crystal  theory  remark  energy of the substitutional N above the most stable state of N there [eV]  energy of the interstitial N above the most stable state of N there [eV]
N diffusion along the Σ7 (0001) twist grain boundary in hcp Ru  RPBE  the same calculation in r2SCAN missed its lab check  1.52  0.00